DFT results

## tetragonal Cd2ZnSe3(100) surface in I-4m2, #119, thickness t = 8.5 Å
DFT-PBEsol results
ionization potential: 5.70 eV